| Compound | Symmetry | Theory | Mean Bader charge on strontium atoms [e] | Mean Bader charge on scandium atoms [e] | Mean Bader charge on oxygen atoms [e] | Mean Bader charge on bromine atoms [e] |
|---|---|---|---|---|---|---|
| Br1 O3 Sc1 Sr2 | P4/nmm | r2SCAN+rVV10 | 1.58 | 2.00 | -1.45 | -0.80 |